Calculated properties

Within HSE, a (10-11) slab of calcium gold germanide Ca4Au2Ge [R-3m, No. 166] (4.3 Å film) (remark: doubtful: it includes the strain energy of another functional's geometry) is found to have a surface energy of 0.70 J/m². A (11-20) slab of barium palladium phosphide BaPdP [P-6m2, No. 187] (4.2 Å film) was studied in optPBE-vdW (remark: doubtful: it includes the strain energy of another functional's geometry), where its surface energy equals 0.88 J/m². Within HSEsol, a (010) slab of cobalt hafnium germanide Co2Hf3Ge4 [C2/m, No. 12] (4.0 Å film) (remark: doubtful: it includes the strain energy of another functional's geometry) is found to have a surface energy of 1.81 J/m². Within GGA-PBEsol, Ba4Cd2AsP3 [Cm] (remark: doubtful: two programs disagree under PBEsol) is found to have a hole effective mass (harmonic mean over directions) of 0.431 m0. Within r²SCAN, the neutral point defect V_Ba (site 2 of 2) in Ba2BrCIN2 [Cm, No. 8] (28-atom cell) is found to have a total magnetization of the cell of 2 μB and a highest spin moment of any atom of 0.275 μB. A (100) slab of strontium molybdenum oxide SrMoO4 [Cmcm, No. 63] (3.8 Å film) was studied in r²SCAN, where its surface energy equals 0.34 J/m². Within r²SCAN, a (001) slab of kullerudite (NiSe2) (3.6 Å film) is found to have a surface energy of 0.35 J/m². Within SevenNet-l3i5+D3(BJ) (machine-learned potential), Li6SnSi2F18 [P3] is found to have a mean atomic volume of 10.5 Å³ per atom. A (100) slab of titanium indium nitride Ti3InN [C2/m, No. 12] (4.4 Å film) was studied in HSE, where its WF equals 3.87 eV. The (001) surface of Ta2RuPt [C2/m] (14.5 Å film) was studied in HSE (remark: doubtful: it includes the strain energy of another functional's geometry), where its surface energy equals 2.43 J/m². the Ni-Pt compound Ni5Pt4 [I4/mmm, No. 139] was studied in MS-B86bl, where its DOS near EF (about ±0.4 eV) equals 1.153 states/eV per atom, its degree of spin polarisation around EF equals -47.17 % and its highest spin moment of any atom equals 0.902 μB. Within DFT-LDA, an ordered HgSe0.5Te0.5(100) slab [P-4m2, No. 115] (11.2 Å film) is found to have an electron affinity χ of 4.83 eV. Within r²SCAN+rVV10, an ultrathin sheet of nickel bismuth fluoride NiBi2F8 is found to have an electron affinity χ of 5.00 eV. Within r²SCAN, a (11-20) slab of Sr-Au-Ag compound SrAuAg [P-6m2, No. 187] (7.1 Å film) is found to have a ⟨dNN⟩ of 2.898 Å, a separation of the film's two opposite outermost atomic planes of 4.845 Å and a closest atom–atom distance of 2.709 Å. Within SOGGA, the neutral point defect V_Te (site 2 of 2) in CGe3Te4Y8 [R-3m, No. 166] (32-atom cell) (remark: doubtful: the moment doesn't fit the electron count, so bands are partly filled on this k-mesh) is found to have a total magnetization of the cell of 0.983 μB and a highest spin moment of any atom of 0.049 μB. Within SCAN+rVV10, a (110) slab of Mg-Zr-Ir-In compound MgZrIrIn [F-43m, No. 216] (6.9 Å film) (remark: doubtful: it includes the strain energy of another functional's geometry) is found to have a surface energy of 1.74 J/m². Within r²SCAN+D3(BJ)+SOC, the point defect As_Se in Cu3NbS3Se [R3m, No. 160] (1 in 4) is found to have a substitution energy E_sub of 1.85 eV. Within r²SCAN+rVV10, the (10-10) surface of WCoGe [P-62m] (15.6 Å film) is found to have a DOS near EF (about ±0.2 eV) of 0.435 states/eV per atom, a degree of spin polarisation around EF of 9.96 % and a highest spin moment of any atom of 1.717 μB. Within MACE-MPA-0 (machine-learned potential), the ruthenium cobalt nickel silicide RuCo2Ni2Si10 [I4/mmm, No. 139] is found to have a K0 of 182 GPa. Within SOGGA, the (010) surface of NaMn3O6 [C2/m] (4.2 Å film) is found to have a total magnetic moment per atom of 1.00 μB/atom. Within optB86b-vdW, the (101) surface of Ru2CoCuAl2 [P4/mmm] (8.3 Å film) is found to have a DOS near EF (about ±0.2 eV) of 1.074 states/eV per atom. the Ti-Nb-Mo compound TiNbMo4 [Cmmm, No. 65] was studied in PET-OMat-S (machine-learned potential), where its K0 equals 210 GPa. an ordered Ba0.8Ca0.2Te(11-20) slab [R-3m, No. 166] (7.2 Å film) was studied in HSE, where its calculated energy gap equals 1.67 eV. Within HSE, the Ir-Rh compound IrRh7 [Fm-3m, No. 225] is found to have a DOS near EF (about ±0.4 eV) of 0.931 states/eV per atom. Within r²SCAN, the point defect Al_In in As5Ga2In4Sb [P2, No. 3] (1 in 8) is found to have a substitution energy E_sub of -0.37 eV. Within r²SCAN, Pt substituting for Ti in rock-salt TiN [Fm-3m] (1 in 27) is found to have a DOS near EF (about ±0.4 eV) of 0.455 states/eV per atom. A (110) slab of lead tin selenide Pb3SnSe4 [P4/mmm, No. 123] (12.1 Å film) was studied in GGA-PBEsol, where its electron affinity χ equals 3.59 eV. Within GGA-PBEsol, K4SrCd3Bi4 [I-42m] is found to have a mean atomic volume of 35.4 Å³ per atom. Within HSE, the (10-10) surface of Fe6SiGe2 [P-62m] (16.7 Å film) is found to have a calculated energy gap of 0.00 eV. Within GGA-PBEsol, HMgN [Ama2, No. 40] is found to have a calculated energy gap of 2.46 eV. Within SCAN+rVV10, the point defect Ni_Co in calcium scandium cobalt oxide Ca3ScCoO6 [R-3c, No. 167] (1 in 4) is found to have a calculated largest energy gap near the Fermi level of 1.994 eV and a calculated occupied-unoccupied gap of 0.000 eV. Within HSE, the neutral point defect S_i in ordered Rb0.5K0.5SbS2 [C2, No. 5] (32-atom cell) is found to have a calculated largest energy gap near the Fermi level of 1.892 eV and a calculated occupied-unoccupied gap of 1.892 eV.